DFT results

Compound, Symmetry, System, Functional, Remark, Result
MgAuIn, "F-43m, #216", -, SevenNet-l3i5 (machine-learned potential), -, atomic volume 23 Å³/atom
ErHBr2, "P63/mmc, #194", -, rVV10, doubtful, c lattice constant 13.79 Å
PdAuAgGa, "I-4m2, #119", -, DFT-PBEsol, -, atomic volume 16 Å³/atom
MgPt6Al, "P4/mmm, #123", -, OFR2, -, atomic volume 15 Å³/atom
MnGaGe, P4/nmm, -, AM05, -, atomic volume 14 Å³/atom
Au5SiP, "P4/mmm, #123", -, DFT-PBEsol, -, density of states within about 0.2 eV of the Fermi energy 0.291 states/eV per atom; Hill shear modulus 22.55 GPa; isotropic Young's modulus in the Voigt–Reuss–Hill (VRH) scheme 64.17 GPa; C11 170.2 GPa; C12 109.7 GPa; C13 131.7 GPa
Hf2TaCN, R3m, on the lattice of Hf2ZrCN, DFT-r2SCAN, -, phonon-limited basal-plane resistivity at room temperature 43.73 micro-ohm cm; c-axis electron-phonon resistivity at room temperature 26.90 micro-ohm cm; electron-phonon coupling strength λ 0.353; conduction-electron mean free path at room temperature 7.256 nm
Cu2ZnSnS3Se, "P1, #1", -1% axial strain in the [010] direction, DFT-PBEsol, doubtful: the gap is so narrow that the bands may be crossed or inverted, calculated E_g (direct) 0.056 eV